Relaxed structures from a DFT study of these cases:
- Mo(CO)6 adsorbed on a full inhibitor layer of ethanethiol (bound by EtSH → C2H5S* + ½ H2; 5.0 per nm²) on bare TiN(100)
- the reaction [C2H5S]* + Mo(CO)6 → [C2H5S]Mo(CO)5* + CO at a full inhibitor layer of ethanethiol (bound by EtSH → C2H5S* + ½ H2; 5.0 per nm²) on bare TiN(100)
- the reaction Mo(CO)6 → Mo(CO)5* + CO* at a full inhibitor layer of ethanethiol (bound by EtSH → C2H5S* + ½ H2; 5.0 per nm²) on bare TiN(100)
- Mo(CO)6 adsorbed on a full inhibitor layer of ethanethiol (bound by EtSH → C2H5S* + ½ H2; 5.0 per nm²), less one molecule per cell, on bare TiN(100)
- the reaction [C2H5S]* + Mo(CO)6 → [C2H5S]Mo(CO)5* + CO at a full inhibitor layer of ethanethiol (bound by EtSH → C2H5S* + ½ H2; 5.0 per nm²), less one molecule per cell, on bare TiN(100)

They can include metastable forms and reference structures, such as a clean host or a free molecule. Learned potentials proposed many of the starting structures, and made any amorphous part.

A slab (C22H40MoN80O6S8Ti80), relaxed in r2SCAN+rVV10 with the first 80 atoms held:
237
Lattice="13.3585 0 0 0 13.3585 0 0 0 27.5" pbc="T T F"
N 0 0 6
N 6.679 0 6
Ti 4.676 0.668 6
Ti 11.355 0.668 6
N 2.672 1.336 6
N 9.351 1.336 6
Ti 0.668 2.004 6
Ti 7.347 2.004 6
N 5.343 2.672 6
N 12.023 2.672 6
Ti 3.34 3.34 6
Ti 10.019 3.34 6
N 1.336 4.008 6
N 8.015 4.008 6
Ti 6.011 4.676 6
Ti 12.691 4.676 6
N 4.008 5.343 6
N 10.687 5.343 6
Ti 2.004 6.011 6
Ti 8.683 6.011 6
N 0 6.679 6
N 6.679 6.679 6
Ti 4.676 7.347 6
Ti 11.355 7.347 6
N 2.672 8.015 6
N 9.351 8.015 6
Ti 0.668 8.683 6
Ti 7.347 8.683 6
N 5.343 9.351 6
N 12.023 9.351 6
Ti 3.34 10.019 6
Ti 10.019 10.019 6
N 1.336 10.687 6
N 8.015 10.687 6
Ti 6.011 11.355 6
Ti 12.691 11.355 6
N 4.008 12.023 6
N 10.687 12.023 6
Ti 2.004 12.691 6
Ti 8.683 12.691 6
Ti 0 0 8.112
Ti 6.679 0 8.112
N 4.676 0.668 8.112
N 11.355 0.668 8.112
Ti 2.672 1.336 8.112
Ti 9.351 1.336 8.112
N 0.668 2.004 8.112
N 7.347 2.004 8.112
Ti 5.343 2.672 8.112
Ti 12.023 2.672 8.112
N 3.34 3.34 8.112
N 10.019 3.34 8.112
Ti 1.336 4.008 8.112
Ti 8.015 4.008 8.112
N 6.011 4.676 8.112
N 12.691 4.676 8.112
Ti 4.008 5.343 8.112
Ti 10.687 5.343 8.112
N 2.004 6.011 8.112
N 8.683 6.011 8.112
Ti 0 6.679 8.112
Ti 6.679 6.679 8.112
N 4.676 7.347 8.112
N 11.355 7.347 8.112
Ti 2.672 8.015 8.112
Ti 9.351 8.015 8.112
N 0.668 8.683 8.112
N 7.347 8.683 8.112
Ti 5.343 9.351 8.112
Ti 12.023 9.351 8.112
N 3.34 10.019 8.112
N 10.019 10.019 8.112
Ti 1.336 10.687 8.112
Ti 8.015 10.687 8.112
N 6.011 11.355 8.112
N 12.691 11.355 8.112
Ti 4.008 12.023 8.112
Ti 10.687 12.023 8.112
N 2.004 12.691 8.112
N 8.683 12.691 8.112
N 0.013 0.007 10.228
Ti 11.331 0.65 10.208
Ti 4.692 0.669 10.233
N 2.679 1.337 10.241
Ti 0.684 2.047 10.204
N 12.024 2.673 10.242
Ti 3.356 3.332 10.238
Ti 10.024 3.348 10.241
Ti 6.018 4.682 10.239
Ti 12.69 4.697 10.222
Ti 2 5.998 10.234
Ti 8.685 6.009 10.236
Ti 11.34 7.345 10.25
Ti 4.661 7.351 10.247
N 9.346 8.02 10.249
Ti 7.327 8.642 10.236
Ti 0.671 8.686 10.233
N 5.343 9.345 10.24
Ti 3.35 10.005 10.232
Ti 10.036 10.038 10.221
N 1.334 10.691 10.241
N 8.003 10.681 10.238
Ti 5.969 11.364 10.233
Ti 12.652 11.358 10.209
Ti 2.054 12.679 10.209
Ti 8.711 12.699 10.222
N 9.348 1.344 10.258
Ti 7.331 1.998 10.251
N 5.349 2.67 10.264
N 1.34 4.013 10.253
N 8.017 4.002 10.255
N 4.007 5.34 10.254
N 10.687 5.347 10.256
N 6.673 6.67 10.261
N 13.357 6.69 10.257
N 2.663 8.01 10.26
N 12.022 9.354 10.258
N 4.009 12.02 10.259
N 10.684 12.028 10.274
N 6.689 13.352 10.25
Ti 0.013 0.002 12.189
Ti 2.683 1.331 12.248
Ti 12.033 2.688 12.242
Ti 1.356 10.691 12.224
Ti 8.012 10.672 12.205
N 4.687 0.659 12.307
N 11.422 0.674 12.259
N 0.673 1.98 12.281
N 3.328 3.338 12.326
Ti 8.023 3.999 12.267
N 6.017 4.666 12.305
N 12.698 4.688 12.287
Ti 4 5.335 12.264
N 1.995 5.981 12.308
N 8.687 6.008 12.318
Ti 13.352 6.702 12.273
N 4.655 7.335 12.345
Ti 9.352 7.991 12.284
N 0.641 8.723 12.346
N 7.338 8.686 12.338
Ti 5.314 9.34 12.286
Ti 12.004 9.425 12.346
N 3.326 10.024 12.342
N 9.972 10.029 12.266
N 6.016 11.338 12.319
N 12.734 11.411 12.264
N 1.99 12.695 12.328
N 8.686 12.652 12.286
Ti 6.68 13.357 12.288
Ti 9.36 1.317 12.368
N 7.351 1.999 12.402
N 10.026 3.33 12.368
N 11.354 7.374 12.354
Ti 5.35 2.661 12.517
Ti 1.314 3.983 12.481
Ti 10.707 5.342 12.488
Ti 6.676 6.674 12.484
Ti 2.629 8.002 12.481
Ti 4.006 12.037 12.487
Ti 10.67 12.072 12.637
O 7.048 12.864 14.523
H 8.441 4.868 14.628
O 9.291 8.34 14.617
O 5.227 9.252 14.576
S 11.262 10.596 14.567
S 9.879 0.489 14.666
H 2.566 1.823 14.693
H 11.219 2.5 14.674
H 2.949 5.514 14.725
H 13.171 6.102 14.723
H 0.88 1.234 14.8
S 4.876 2.81 14.839
S 0.977 3.641 14.831
S 10.901 5.301 14.846
S 2.236 7.799 14.817
H 12.209 1.042 14.934
S 6.741 6.549 14.853
H 12.002 7.437 14.911
H 2.475 10.464 14.922
S 4.017 12.327 14.862
H 4.318 6.617 15.034
H 13.29 11.815 14.954
H 6.838 4.192 15.09
C 11.274 1.541 15.204
C 1.598 1.965 15.194
C 8.715 9.113 15.246
C 7.359 11.955 15.162
C 7.563 4.986 15.28
C 3.287 6.388 15.3
C 12.265 6.433 15.256
C 6.012 9.634 15.331
C 2.7 11.301 15.592
C 12.492 11.427 15.598
H 7.031 2.053 15.665
H 1.814 11.932 15.68
H 5.743 0.857 15.878
C 5.992 1.912 15.976
H 11.986 12.283 16.051
H 0.271 9.686 16.211
Mo 7.557 10.356 16.396
C 1.822 1.755 16.679
C 11.228 1.836 16.692
C 8.025 4.993 16.725
C 12.56 6.437 16.744
C 13.032 10.484 16.659
C 3.194 6.061 16.778
H 2.258 0.766 16.852
H 12.021 2.543 16.944
H 8.804 5.742 16.872
H 4.017 10.175 16.885
H 10.274 2.292 16.96
H 8.439 4.019 16.996
H 3.856 5.218 16.996
H 0.028 7.12 16.953
C 3.101 10.762 16.954
H 2.516 2.505 17.061
H 12.839 5.438 17.082
H 2.178 5.777 17.055
H 0.887 1.834 17.236
H 12.213 10.022 17.211
H 11.353 0.928 17.286
H 11.682 6.762 17.307
H 2.326 10.104 17.348
C 9.25 11.183 17.278
C 5.76 2.36 17.408
H 7.193 5.217 17.395
H 3.502 6.912 17.389
H 0.296 11.027 17.372
H 5.875 3.438 17.516
H 4.755 2.092 17.735
C 6.401 11.486 17.686
H 3.27 11.575 17.662
C 7.396 8.798 17.76
O 10.146 11.672 17.781
H 6.476 1.871 18.075
O 5.809 12.118 18.426
O 7.242 7.961 18.515

A slab (C22H40MoN80O6S8Ti80), relaxed in r2SCAN+rVV10 with the first 80 atoms held:
237
Lattice="13.3585 0 0 0 13.3585 0 0 0 27.5" pbc="T T F"
N 0 0 6
N 6.679 0 6
Ti 4.676 0.668 6
Ti 11.355 0.668 6
N 2.672 1.336 6
N 9.351 1.336 6
Ti 0.668 2.004 6
Ti 7.347 2.004 6
N 5.343 2.672 6
N 12.023 2.672 6
Ti 3.34 3.34 6
Ti 10.019 3.34 6
N 1.336 4.008 6
N 8.015 4.008 6
Ti 6.011 4.676 6
Ti 12.691 4.676 6
N 4.008 5.343 6
N 10.687 5.343 6
Ti 2.004 6.011 6
Ti 8.683 6.011 6
N 0 6.679 6
N 6.679 6.679 6
Ti 4.676 7.347 6
Ti 11.355 7.347 6
N 2.672 8.015 6
N 9.351 8.015 6
Ti 0.668 8.683 6
Ti 7.347 8.683 6
N 5.343 9.351 6
N 12.023 9.351 6
Ti 3.34 10.019 6
Ti 10.019 10.019 6
N 1.336 10.687 6
N 8.015 10.687 6
Ti 6.011 11.355 6
Ti 12.691 11.355 6
N 4.008 12.023 6
N 10.687 12.023 6
Ti 2.004 12.691 6
Ti 8.683 12.691 6
Ti 0 0 8.112
Ti 6.679 0 8.112
N 4.676 0.668 8.112
N 11.355 0.668 8.112
Ti 2.672 1.336 8.112
Ti 9.351 1.336 8.112
N 0.668 2.004 8.112
N 7.347 2.004 8.112
Ti 5.343 2.672 8.112
Ti 12.023 2.672 8.112
N 3.34 3.34 8.112
N 10.019 3.34 8.112
Ti 1.336 4.008 8.112
Ti 8.015 4.008 8.112
N 6.011 4.676 8.112
N 12.691 4.676 8.112
Ti 4.008 5.343 8.112
Ti 10.687 5.343 8.112
N 2.004 6.011 8.112
N 8.683 6.011 8.112
Ti 0 6.679 8.112
Ti 6.679 6.679 8.112
N 4.676 7.347 8.112
N 11.355 7.347 8.112
Ti 2.672 8.015 8.112
Ti 9.351 8.015 8.112
N 0.668 8.683 8.112
N 7.347 8.683 8.112
Ti 5.343 9.351 8.112
Ti 12.023 9.351 8.112
N 3.34 10.019 8.112
N 10.019 10.019 8.112
Ti 1.336 10.687 8.112
Ti 8.015 10.687 8.112
N 6.011 11.355 8.112
N 12.691 11.355 8.112
Ti 4.008 12.023 8.112
Ti 10.687 12.023 8.112
N 2.004 12.691 8.112
N 8.683 12.691 8.112
N 0.013 0.006 10.234
Ti 11.334 0.648 10.211
Ti 4.678 0.671 10.215
N 2.675 1.337 10.237
Ti 0.687 2.049 10.21
Ti 7.347 2.007 10.234
N 5.35 2.666 10.246
N 12.028 2.674 10.24
Ti 3.354 3.334 10.229
Ti 10.03 3.353 10.241
N 8.021 4.005 10.248
Ti 6.017 4.671 10.221
Ti 12.697 4.699 10.225
Ti 1.999 5.993 10.231
Ti 8.682 6.012 10.244
Ti 4.663 7.362 10.246
Ti 0.667 8.688 10.23
N 5.344 9.347 10.246
Ti 3.35 10.015 10.231
Ti 10.022 10.035 10.236
N 1.329 10.692 10.244
N 8.001 10.683 10.248
Ti 5.974 11.353 10.234
Ti 12.644 11.355 10.216
Ti 2.048 12.678 10.212
Ti 8.722 12.683 10.221
N 6.689 13.354 10.242
N 9.354 1.34 10.257
N 1.344 4.012 10.251
N 4.01 5.344 10.254
N 10.69 5.348 10.26
N 0 6.692 10.266
N 6.672 6.674 10.26
Ti 11.34 7.342 10.262
N 2.663 8.013 10.264
N 9.345 8.019 10.26
Ti 7.336 8.662 10.254
N 12.015 9.351 10.26
N 4.009 12.021 10.252
N 10.686 12.023 10.278
Ti 0.008 0.01 12.198
Ti 6.675 0.013 12.23
Ti 2.682 1.331 12.243
Ti 12.04 2.696 12.238
Ti 1.351 10.695 12.229
N 4.689 0.658 12.277
N 11.423 0.677 12.258
N 0.676 1.99 12.307
N 3.348 3.332 12.327
Ti 8.026 3.997 12.262
N 6.014 4.637 12.26
N 12.719 4.685 12.285
Ti 4.008 5.335 12.262
N 2.013 5.978 12.305
N 8.678 6.004 12.331
Ti 0.018 6.703 12.293
Ti 9.331 7.976 12.305
N 0.633 8.731 12.312
Ti 5.315 9.347 12.297
N 3.324 10.028 12.33
N 9.964 10.029 12.278
Ti 8.007 10.704 12.266
N 6.011 11.365 12.326
N 12.719 11.411 12.288
N 1.997 12.698 12.344
N 8.672 12.673 12.279
Ti 9.38 1.306 12.361
N 7.361 1.992 12.358
N 10.028 3.321 12.365
Ti 6.642 6.672 12.426
N 4.643 7.345 12.353
N 11.355 7.36 12.386
Ti 2.644 8.004 12.448
N 7.333 8.681 12.369
Ti 11.993 9.398 12.366
Ti 5.342 2.666 12.475
Ti 1.334 3.993 12.492
Ti 10.719 5.331 12.486
Ti 4.016 12.042 12.492
Ti 10.69 12.042 12.674
H 7.158 4.039 14.504
S 9.909 0.292 14.63
O 5.241 9.218 14.595
S 11.284 10.366 14.594
O 7.968 11.201 14.551
H 6.345 0.428 14.711
H 2.626 1.824 14.68
H 11.632 2.008 14.665
H 8.497 5.234 14.745
S 1.883 7.91 14.744
O 9.166 7.888 14.694
S 5.152 2.519 14.835
S 10.902 5.02 14.83
S 6.319 6.24 14.784
H 2.278 10.673 14.825
H 0.901 1.385 14.88
S 1.192 3.77 14.857
H 13.146 11.815 14.935
S 4.115 12.235 14.858
H 11.699 7.287 15.023
H 7.433 1.772 15.084
C 7.514 4.909 15.086
C 1.697 2.054 15.225
H 3.116 5.894 15.196
H 13.011 6.108 15.178
C 11.339 1.19 15.335
C 6.457 1.343 15.321
H 12.179 0.493 15.402
C 11.983 6.336 15.48
C 5.902 9.163 15.538
C 12.709 11.003 15.526
C 2.584 11.484 15.495
H 1.812 12.258 15.487
C 8.501 8.21 15.579
H 0.094 10.203 15.579
C 7.857 10.657 15.565
C 2.971 6.834 15.738
H 3.947 7.31 15.823
C 7.594 4.507 16.546
H 10.183 2.477 16.619
C 11.018 1.78 16.695
C 1.976 1.854 16.703
H 8.227 3.623 16.655
C 6.369 0.958 16.785
H 2.29 0.823 16.887
H 6.604 4.282 16.945
Mo 7.371 9.282 16.922
H 3.519 10.122 16.885
C 2.771 10.918 16.891
C 12.317 11.481 16.913
H 11.454 12.148 16.867
H 7.184 0.272 17.035
H 5.419 0.467 16.997
H 2.783 2.513 17.028
H 1.438 6.016 17.021
C 11.894 6.421 16.993
H 11.88 2.338 17.067
H 8.043 5.307 17.138
C 2.382 6.554 17.107
H 1.088 2.067 17.302
H 10.871 6.636 17.312
H 1.835 10.489 17.258
H 10.76 1.001 17.414
H 6.458 1.839 17.422
H 12.547 7.218 17.361
H 13.145 12.019 17.384
H 12.202 5.481 17.455
H 12.053 10.637 17.551
H 3.099 11.691 17.589
H 3.072 5.932 17.685
H 2.207 7.48 17.659
C 6.569 7.652 17.959
C 9.03 9.515 18.148
C 6.324 10.627 18.089
O 6.048 6.794 18.491
O 5.784 11.408 18.719
O 9.949 9.656 18.806

A slab (C16H40N80S8Ti80), relaxed in r2SCAN+rVV10 with the first 80 atoms held:
224
Lattice="13.3585 0 0 0 13.3585 0 0 0 25" pbc="T T F"
N 0 0 6
N 6.679 0 6
Ti 4.676 0.668 6
Ti 11.355 0.668 6
N 2.672 1.336 6
N 9.351 1.336 6
Ti 0.668 2.004 6
Ti 7.347 2.004 6
N 5.343 2.672 6
N 12.023 2.672 6
Ti 3.34 3.34 6
Ti 10.019 3.34 6
N 1.336 4.008 6
N 8.015 4.008 6
Ti 6.011 4.676 6
Ti 12.691 4.676 6
N 4.008 5.343 6
N 10.687 5.343 6
Ti 2.004 6.011 6
Ti 8.683 6.011 6
N 0 6.679 6
N 6.679 6.679 6
Ti 4.676 7.347 6
Ti 11.355 7.347 6
N 2.672 8.015 6
N 9.351 8.015 6
Ti 0.668 8.683 6
Ti 7.347 8.683 6
N 5.343 9.351 6
N 12.023 9.351 6
Ti 3.34 10.019 6
Ti 10.019 10.019 6
N 1.336 10.687 6
N 8.015 10.687 6
Ti 6.011 11.355 6
Ti 12.691 11.355 6
N 4.008 12.023 6
N 10.687 12.023 6
Ti 2.004 12.691 6
Ti 8.683 12.691 6
Ti 0 0 8.112
Ti 6.679 0 8.112
N 4.676 0.668 8.112
N 11.355 0.668 8.112
Ti 2.672 1.336 8.112
Ti 9.351 1.336 8.112
N 0.668 2.004 8.112
N 7.347 2.004 8.112
Ti 5.343 2.672 8.112
Ti 12.023 2.672 8.112
N 3.34 3.34 8.112
N 10.019 3.34 8.112
Ti 1.336 4.008 8.112
Ti 8.015 4.008 8.112
N 6.011 4.676 8.112
N 12.691 4.676 8.112
Ti 4.008 5.343 8.112
Ti 10.687 5.343 8.112
N 2.004 6.011 8.112
N 8.683 6.011 8.112
Ti 0 6.679 8.112
Ti 6.679 6.679 8.112
N 4.676 7.347 8.112
N 11.355 7.347 8.112
Ti 2.672 8.015 8.112
Ti 9.351 8.015 8.112
N 0.668 8.683 8.112
N 7.347 8.683 8.112
Ti 5.343 9.351 8.112
Ti 12.023 9.351 8.112
N 3.34 10.019 8.112
N 10.019 10.019 8.112
Ti 1.336 10.687 8.112
Ti 8.015 10.687 8.112
N 6.011 11.355 8.112
N 12.691 11.355 8.112
Ti 4.008 12.023 8.112
Ti 10.687 12.023 8.112
N 2.004 12.691 8.112
N 8.683 12.691 8.112
N 0.013 0.003 10.238
Ti 11.334 0.645 10.218
Ti 4.677 0.68 10.224
N 2.675 1.339 10.24
Ti 0.684 2.043 10.21
Ti 7.338 2.004 10.24
N 12.025 2.67 10.244
Ti 3.355 3.34 10.24
Ti 10.027 3.338 10.243
Ti 6.013 4.689 10.244
Ti 12.69 4.694 10.223
Ti 2.001 6.004 10.24
Ti 8.692 5.996 10.22
Ti 4.656 7.349 10.233
Ti 11.343 7.344 10.239
Ti 7.331 8.646 10.217
Ti 0.67 8.684 10.24
N 5.34 9.35 10.246
Ti 3.335 10.005 10.221
Ti 10.037 10.039 10.216
N 1.326 10.691 10.249
N 8.001 10.684 10.241
Ti 5.965 11.374 10.219
Ti 12.649 11.356 10.218
Ti 2.054 12.676 10.224
Ti 8.725 12.695 10.222
N 6.688 13.356 10.247
N 9.35 1.339 10.261
N 5.349 2.677 10.26
N 1.341 4.014 10.257
N 8.017 4.001 10.252
N 4.007 5.343 10.255
N 10.69 5.342 10.252
N 6.676 6.672 10.256
N 13.357 6.688 10.251
N 2.662 8.011 10.26
N 9.345 8.017 10.255
N 12.022 9.35 10.258
N 4.007 12.021 10.251
N 10.687 12.023 10.275
Ti 0.006 0.004 12.204
Ti 6.668 0.01 12.242
Ti 2.684 1.328 12.248
Ti 12.032 2.697 12.242
Ti 1.346 10.686 12.24
Ti 7.999 10.681 12.212
N 4.684 0.66 12.296
N 11.416 0.67 12.269
N 0.671 1.983 12.291
N 3.338 3.341 12.341
Ti 8.023 4 12.257
N 12.694 4.684 12.289
Ti 4.01 5.35 12.272
N 1.993 6 12.324
N 8.703 5.988 12.277
Ti 13.351 6.697 12.266
N 4.678 7.349 12.316
N 11.344 7.371 12.33
Ti 9.33 7.98 12.27
N 7.331 8.711 12.313
Ti 5.322 9.355 12.253
N 3.322 10.012 12.306
N 9.956 10.021 12.256
N 6.022 11.357 12.334
N 12.716 11.403 12.304
N 8.66 12.649 12.302
Ti 9.378 1.298 12.367
N 7.358 1.995 12.366
N 10.027 3.323 12.381
N 6.02 4.69 12.354
N 0.648 8.705 12.377
Ti 11.991 9.394 12.36
N 2.002 12.695 12.363
Ti 5.344 2.68 12.497
Ti 1.323 3.982 12.475
Ti 10.697 5.343 12.491
Ti 6.692 6.711 12.454
Ti 2.657 8.011 12.501
Ti 4.016 12.02 12.48
Ti 10.676 12.02 12.689
S 9.85 0.203 14.612
H 3.102 5.464 14.616
H 13.22 6.049 14.593
S 11.161 10.279 14.565
H 11.797 1.64 14.692
H 2.628 1.831 14.667
H 4.652 6.406 14.719
H 6.262 0.42 14.758
H 0.928 1.274 14.816
S 1.058 3.671 14.84
H 8.247 4.893 14.789
S 10.898 5.441 14.844
S 7.218 7.053 14.756
H 12.154 7.485 14.781
H 2.144 10.57 14.817
S 4.18 11.847 14.835
S 5.175 2.565 14.857
S 2.731 7.83 14.859
H 7.416 1.718 15.127
C 3.647 6.27 15.134
C 1.671 1.989 15.192
H 6.524 4.785 15.205
C 12.367 6.478 15.15
H 12.973 11.695 15.258
H 1.854 12.269 15.266
C 11.202 1.105 15.445
C 6.423 1.332 15.36
C 7.439 5.354 15.383
C 2.514 11.411 15.425
C 12.472 10.831 15.705
H 13.21 10.027 15.775
H 11.863 0.372 15.914
H 9.98 2.798 16.002
C 10.654 2.08 16.471
C 3.746 5.91 16.605
C 12.74 6.519 16.621
C 1.92 1.777 16.673
H 4.296 4.972 16.711
H 2.29 0.763 16.849
C 6.298 0.976 16.827
H 0.272 7.139 16.754
H 11.471 2.649 16.92
C 7.816 5.332 16.852
C 2.554 10.996 16.884
H 5.319 0.542 17.036
H 2.672 2.479 17.035
H 12.958 5.517 16.99
H 2.754 5.779 17.04
H 8.752 5.865 17.019
H 3.199 10.127 17.009
H 11.085 11.893 16.984
H 7.064 0.245 17.097
C 11.894 11.166 17.071
H 1.002 1.923 17.247
H 7.942 4.299 17.188
H 4.274 6.692 17.153
H 11.921 6.941 17.207
H 1.555 10.734 17.241
H 10.112 1.551 17.257
H 6.427 1.863 17.45
H 7.034 5.796 17.455
H 11.483 10.272 17.542
H 2.941 11.806 17.505
H 12.665 11.578 17.727

A slab (C22H40MoN80O6S8Ti80), relaxed in r2SCAN+rVV10 with the first 80 atoms held:
237
Lattice="13.3585 0 0 0 13.3585 0 0 0 27.5" pbc="T T F"
N 0 0 6
N 6.679 0 6
Ti 4.676 0.668 6
Ti 11.355 0.668 6
N 2.672 1.336 6
N 9.351 1.336 6
Ti 0.668 2.004 6
Ti 7.347 2.004 6
N 5.343 2.672 6
N 12.023 2.672 6
Ti 3.34 3.34 6
Ti 10.019 3.34 6
N 1.336 4.008 6
N 8.015 4.008 6
Ti 6.011 4.676 6
Ti 12.691 4.676 6
N 4.008 5.343 6
N 10.687 5.343 6
Ti 2.004 6.011 6
Ti 8.683 6.011 6
N 0 6.679 6
N 6.679 6.679 6
Ti 4.676 7.347 6
Ti 11.355 7.347 6
N 2.672 8.015 6
N 9.351 8.015 6
Ti 0.668 8.683 6
Ti 7.347 8.683 6
N 5.343 9.351 6
N 12.023 9.351 6
Ti 3.34 10.019 6
Ti 10.019 10.019 6
N 1.336 10.687 6
N 8.015 10.687 6
Ti 6.011 11.355 6
Ti 12.691 11.355 6
N 4.008 12.023 6
N 10.687 12.023 6
Ti 2.004 12.691 6
Ti 8.683 12.691 6
Ti 0 0 8.112
Ti 6.679 0 8.112
N 4.676 0.668 8.112
N 11.355 0.668 8.112
Ti 2.672 1.336 8.112
Ti 9.351 1.336 8.112
N 0.668 2.004 8.112
N 7.347 2.004 8.112
Ti 5.343 2.672 8.112
Ti 12.023 2.672 8.112
N 3.34 3.34 8.112
N 10.019 3.34 8.112
Ti 1.336 4.008 8.112
Ti 8.015 4.008 8.112
N 6.011 4.676 8.112
N 12.691 4.676 8.112
Ti 4.008 5.343 8.112
Ti 10.687 5.343 8.112
N 2.004 6.011 8.112
N 8.683 6.011 8.112
Ti 0 6.679 8.112
Ti 6.679 6.679 8.112
N 4.676 7.347 8.112
N 11.355 7.347 8.112
Ti 2.672 8.015 8.112
Ti 9.351 8.015 8.112
N 0.668 8.683 8.112
N 7.347 8.683 8.112
Ti 5.343 9.351 8.112
Ti 12.023 9.351 8.112
N 3.34 10.019 8.112
N 10.019 10.019 8.112
Ti 1.336 10.687 8.112
Ti 8.015 10.687 8.112
N 6.011 11.355 8.112
N 12.691 11.355 8.112
Ti 4.008 12.023 8.112
Ti 10.687 12.023 8.112
N 2.004 12.691 8.112
N 8.683 12.691 8.112
N 0.012 0.011 10.223
Ti 4.695 0.66 10.231
Ti 11.325 0.653 10.208
N 2.68 1.337 10.24
Ti 7.337 1.99 10.25
Ti 0.683 2.053 10.201
N 12.022 2.677 10.241
Ti 3.358 3.33 10.232
Ti 10.023 3.362 10.239
N 1.339 4.012 10.25
Ti 6.018 4.671 10.233
Ti 12.688 4.703 10.223
N 4.007 5.339 10.249
Ti 1.999 5.991 10.228
Ti 8.679 6.03 10.241
Ti 4.662 7.349 10.241
Ti 11.331 7.354 10.249
Ti 0.682 8.682 10.221
N 5.341 9.346 10.245
Ti 3.352 10.017 10.224
Ti 10.005 10.049 10.241
N 1.334 10.692 10.234
Ti 12.65 11.358 10.204
Ti 2.05 12.683 10.2
N 6.693 13.347 10.246
N 9.346 1.335 10.265
N 5.35 2.665 10.262
N 8.017 4.006 10.255
N 10.684 5.355 10.257
N 6.67 6.674 10.254
N 13.354 6.694 10.26
N 2.666 8.01 10.257
N 9.346 8.025 10.266
Ti 7.337 8.681 10.251
N 12.02 9.356 10.252
N 8.004 10.675 10.289
Ti 6.007 11.352 10.269
N 4.017 12.019 10.257
N 10.684 12.03 10.271
Ti 8.699 12.657 10.259
Ti 0.018 0.011 12.182
Ti 2.683 1.336 12.244
Ti 12.034 2.696 12.24
N 10.055 10.06 12.235
Ti 1.354 10.695 12.212
N 4.685 0.657 12.3
N 11.428 0.682 12.252
N 0.674 1.985 12.282
N 3.327 3.336 12.317
Ti 8.019 3.996 12.264
N 6.014 4.66 12.295
N 12.701 4.695 12.28
Ti 3.995 5.329 12.256
N 1.998 5.974 12.299
N 8.678 6.018 12.309
Ti 0.012 6.699 12.275
N 4.638 7.328 12.338
N 11.363 7.378 12.349
N 7.265 8.635 12.301
N 0.645 8.727 12.326
Ti 5.285 9.337 12.29
Ti 12.018 9.414 12.339
N 3.318 10.03 12.335
N 5.994 11.339 12.322
N 12.744 11.422 12.251
N 8.69 12.649 12.306
N 1.987 12.697 12.311
Ti 6.684 13.352 12.3
Ti 9.365 1.327 12.37
N 7.352 2.006 12.388
N 10.023 3.335 12.363
Ti 9.326 8.049 12.4
Ti 5.347 2.658 12.521
Ti 1.312 3.984 12.488
Ti 10.704 5.361 12.491
Ti 6.667 6.665 12.49
Ti 2.625 8.001 12.464
Ti 8.055 10.591 12.538
Ti 3.992 12.048 12.505
Ti 10.694 12.074 12.65
C 8.698 9.338 14.362
O 6.868 13.226 14.449
O 9.343 8.307 14.46
S 9.898 0.473 14.636
H 11.235 2.486 14.643
H 8.413 4.843 14.561
O 5.071 9.248 14.562
S 11.358 10.571 14.562
H 2.535 1.838 14.746
H 0.845 1.265 14.79
S 4.808 2.827 14.827
S 0.967 3.671 14.828
S 10.88 5.237 14.829
H 3.048 5.595 14.761
H 13.095 6.17 14.824
S 6.732 6.534 14.84
S 2.087 7.789 14.774
S 3.967 12.402 14.849
H 0.073 11.727 14.903
C 7.211 12.199 14.903
H 12.219 1.036 14.964
H 6.801 4.169 15.007
H 11.843 7.431 14.979
H 2.489 10.484 14.964
C 5.99 9.722 15.099
C 11.276 1.538 15.194
C 1.554 1.987 15.213
C 7.536 4.947 15.219
H 4.247 6.826 15.213
C 12.152 6.44 15.322
C 3.222 6.495 15.372
C 2.729 11.318 15.63
C 12.616 11.401 15.559
H 6.909 2.148 15.84
H 1.835 11.925 15.773
Mo 7.621 10.529 15.873
H 12.143 12.296 15.971
H 5.615 0.969 16.078
C 5.855 2.031 16.101
H 0.321 9.649 16.266
C 1.715 1.773 16.706
C 11.183 1.865 16.673
C 8.015 4.901 16.658
C 13.106 10.486 16.67
H 8.841 5.594 16.806
C 2.99 6.145 16.829
C 12.372 6.432 16.823
C 9.345 11.343 16.751
H 2.162 0.793 16.894
H 10.219 2.321 16.903
H 11.963 2.585 16.931
H 8.365 3.896 16.907
H 4.124 10.198 16.851
H 1.979 5.769 16.986
C 3.213 10.782 16.967
H 2.375 2.535 17.123
H 3.695 5.362 17.125
H 13.154 7.15 17.083
C 7.991 8.859 17.086
H 0.756 1.83 17.222
H 12.684 5.443 17.163
H 12.26 10.084 17.227
H 11.296 0.973 17.291
H 7.21 5.168 17.343
H 11.455 6.708 17.347
H 2.457 10.127 17.403
H 0.379 11.037 17.37
C 6.631 11.36 17.433
O 10.161 11.778 17.419
C 5.539 2.606 17.47
H 5.652 3.689 17.489
H 3.148 7.015 17.47
H 3.42 11.595 17.664
H 4.514 2.369 17.759
O 8.219 8.007 17.803
H 6.21 2.176 18.219
O 6.088 11.847 18.315
